First-principles data

* methylated silica glass (SiCOH) with equal numbers of methyl groups and Si atoms (simulation cell Si22C22O33H66), one CO2 molecule, at one cell's bottleneck, centred 2.23 Å from the nearest atom of the undisturbed glass, closest contact O to H 2.40 Å: PBE0-D3(BJ) on r2SCAN+rVV10 geometries (remark: not checked against measurements; the glass is a bond-switching model; one of the path's saddles is unconfirmed, so the barrier may be too low) barrier to permeation (highest point of the easiest path through the glass, relative to the free gas) -0.05 eV, barrier to diffusion (highest point of the easiest path through the glass, relative to the lowest site) 0.26 eV
* amorphous SiOCN (hydrogen content 11 at.%, cell composition Si40O40N18C10H14), one CO molecule, at one cell's bottleneck, in a ring of 9 Si, 3 C, 3 N and 3 O atoms, centred 2.23 Å from the nearest atom of the undisturbed glass, closest contact O to H 2.38 Å: r2SCAN+rVV10 (remark: not checked against measurements; the glass is a bond-switching model; for the intact gas, which may also react with the glass; the barrier is only a lower bound for its path) barrier to permeation (highest point of the easiest path through the glass, relative to the free gas) 0.66 eV, barrier to diffusion (highest point of the easiest path through the glass, relative to the lowest site) 1.01 eV, zero-point correction to the barrier to permeation 0.05 eV
* C96H54 model of a-C:H at 36 at% H, one He atom, at one cell's bottleneck, in a ring of 26 C atoms, centred 1.47 Å from the nearest atom of the undisturbed glass, closest contact He to H 1.81 Å: r2SCAN+rVV10 (remark: not checked against measurements; the glass is a bond-switching model) barrier to permeation (highest point of the easiest path through the glass, relative to the free gas) 0.53 eV, barrier to diffusion (highest point of the easiest path through the glass, relative to the lowest site) 0.56 eV, zero-point correction to the barrier to permeation 0.06 eV
* compacted amorphous SiO2, one HCl molecule, at one cell's bottleneck, in a ring of 10 Si and 10 O atoms, centred 2.08 Å from the nearest atom of the undisturbed glass, closest contact H to O 1.97 Å: r2SCAN+rVV10 (remark: not checked against measurements; the glass is a bond-switching model; for the intact gas, which may also react with the glass) barrier to permeation (highest point of the easiest path through the glass, relative to the free gas) 1.66 eV, barrier to diffusion (highest point of the easiest path through the glass, relative to the lowest site) 2.10 eV, zero-point correction to the barrier to permeation 0.08 eV
* amorphous HfSiO4, one triplet O2 molecule, at one cell's bottleneck, in a ring of 1 Hf, 5 Si and 6 O atoms, centred 1.89 Å from the nearest atom of the undisturbed glass, closest contact O to O 2.37 Å: r2SCAN on r2SCAN+rVV10 geometries (remark: not checked against measurements; a learned potential made the glass; the search can miss sites where the gas takes an electron or reacts) barrier to permeation (highest point of the easiest path through the glass, relative to the free gas) 1.58 eV, barrier to diffusion (highest point of the easiest path through the glass, relative to the lowest site) 1.50 eV
* a-Si:H (10% H, H12Si108 cell), one triplet O2 molecule: r2SCAN on r2SCAN+rVV10 geometries (remark: not checked against measurements; a learned potential made the glass; the search can miss sites where the gas takes an electron or reacts; for the intact gas, which may also react with the glass; may be too low, as a cell with no path isn't counted; in some cells the gas reacts beyond the saddle, or another electronic state may be lower) barrier to permeation (highest point of the easiest path through the glass, relative to the free gas, median from one cell) 1.44 eV, barrier to diffusion (highest point of the easiest path through the glass, relative to the lowest site, median from one cell) 1.26 eV
* Ta2O5 glass, one He atom, at one cell's bottleneck, in a ring of 6 Ta and 6 O atoms, centred 1.83 Å from the nearest atom of the undisturbed glass, closest contact He to O 2.04 Å: rev-vdW-DF2 on r2SCAN+rVV10 geometries (remark: not checked against measurements; a learned potential made the glass) barrier to permeation (highest point of the easiest path through the glass, relative to the free gas) 1.06 eV, barrier to diffusion (highest point of the easiest path through the glass, relative to the lowest site) 1.14 eV
* methylated silica glass (SiCOH) with three Si atoms for every two methyl groups (simulation cell Si27C18O45H54), one HCl molecule, at one cell's bottleneck, centred 1.39 Å from the nearest atom of the undisturbed glass, closest contact H to O 1.99 Å: PBE0-D3(BJ) on r2SCAN+rVV10 geometries (remark: not checked against measurements; the glass is a bond-switching model) barrier to permeation (highest point of the easiest path through the glass, relative to the free gas) 0.47 eV, barrier to diffusion (highest point of the easiest path through the glass, relative to the lowest site) 0.85 eV
* amorphous Si44N62H26 (a model of SiN:H at 20 at.% H concentration), one NH3 molecule, at one cell's bottleneck, in a ring of 8 Si and 8 N atoms, centred 1.26 Å from the nearest atom of the undisturbed glass, closest contact H to N 1.48 Å: r2SCAN+rVV10 (remark: not checked against measurements; the glass is a bond-switching model; for the intact gas, which may also react with the glass) barrier to permeation (highest point of the easiest path through the glass, relative to the free gas) 1.74 eV, barrier to diffusion (highest point of the easiest path through the glass, relative to the lowest site) 2.92 eV, zero-point correction to the barrier to permeation 0.14 eV
* OSG (SiCOH) with a Si-CH2-Si to Si-O-Si ratio of 1:3 (Si32C16O48H32 cell), one triplet O2 molecule, at one cell's bottleneck, in a ring of 7 Si and 7 O atoms, centred 2.43 Å from the nearest atom of the undisturbed glass, closest contact O to O 2.67 Å: r2SCAN+rVV10 (remark: not checked against measurements; the glass is a bond-switching model; the search can miss sites where the gas takes an electron or reacts) barrier to permeation (highest point of the easiest path through the glass, relative to the free gas) 0.19 eV, barrier to diffusion (highest point of the easiest path through the glass, relative to the lowest site) 0.45 eV, zero-point correction to the barrier to permeation 0.05 eV
* a-SiC:H with 42 at.% H (modeled as Si40C44H60), one Kr atom, at one cell's bottleneck, centred 1.01 Å from the nearest atom of the undisturbed glass, closest contact Kr to H 2.29 Å: rev-vdW-DF2 on r2SCAN+rVV10 geometries (remark: not checked against measurements; the glass is a bond-switching model) barrier to permeation (highest point of the easiest path through the glass, relative to the free gas) 3.15 eV, barrier to diffusion (highest point of the easiest path through the glass, relative to the lowest site) 2.90 eV
* amorphous silicon oxyfluoride (SiOF) whose F atomic fraction is 7% (represented by Si36F8O68), one He atom: r2SCAN+rVV10 (remark: not checked against measurements; the glass is a bond-switching model) barrier to permeation (highest point of the easiest path through the glass, relative to the free gas, median over 5 cells) 0.14 eV, barrier to permeation with zero-point energy (highest point of the easiest path through the glass, relative to the free gas, median over 5 cells) 0.18 eV, barrier to diffusion (highest point of the easiest path through the glass, relative to the lowest site, median over 5 cells) 0.19 eV, barrier to diffusion with zero-point energy (highest point of the easiest path through the glass, relative to the lowest site, median over 5 cells) 0.21 eV
* a-SiO2 (1 OH per 6 Si, Si36O75H6 supercell), one Ar atom: r2SCAN+rVV10 (remark: not checked against measurements; the glass is a bond-switching model) barrier to permeation (highest point of the easiest path through the glass, relative to the free gas, median over 5 cells) 0.91 eV, barrier to permeation with zero-point energy (highest point of the easiest path through the glass, relative to the free gas, median over 5 cells) 0.92 eV, barrier to diffusion (highest point of the easiest path through the glass, relative to the lowest site, median over 5 cells) 1.15 eV, barrier to diffusion with zero-point energy (highest point of the easiest path through the glass, relative to the lowest site, median over 5 cells) 1.17 eV
* hydrogenated amorphous silicon carbonitride (SiCN:H) with 39% H (modelled as Si36N22C28H54), one CH4 molecule, at one cell's bottleneck, in a ring of 13 Si, 10 C and 3 N atoms, centred 1.67 Å from the nearest atom of the undisturbed glass, closest contact H to H 1.75 Å: PBE0-D3(BJ) on r2SCAN+rVV10 geometries (remark: not checked against measurements; the glass is a bond-switching model) barrier to permeation (highest point of the easiest path through the glass, relative to the free gas) 0.70 eV, barrier to diffusion (highest point of the easiest path through the glass, relative to the lowest site) 1.00 eV
* Nb2O5 glass, one He atom, at one cell's bottleneck, in a ring of 5 Nb and 5 O atoms, centred 2.15 Å from the nearest atom of the undisturbed glass, closest contact He to O 2.26 Å: r2SCAN+rVV10 (remark: not checked against measurements; a learned potential made the glass) barrier to permeation (highest point of the easiest path through the glass, relative to the free gas) 0.33 eV, barrier to diffusion (highest point of the easiest path through the glass, relative to the lowest site) 0.36 eV, zero-point correction to the barrier to permeation 0.05 eV
* Si30C10O55H30 supercell representing OSG (SiCOH) with 1 terminal methyl per 3 Si, one NO molecule, at one cell's bottleneck, centred 1.8 Å from the nearest atom of the undisturbed glass, closest contact O to H 2.44 Å: r2SCAN on r2SCAN+rVV10 geometries (remark: not checked against measurements; the glass is a bond-switching model; the search can miss sites where the gas takes an electron or reacts; the top is approximate, as no saddle converged) barrier to permeation (highest point of the easiest path through the glass, relative to the free gas) 0.11 eV, barrier to diffusion (highest point of the easiest path through the glass, relative to the lowest site) 0.22 eV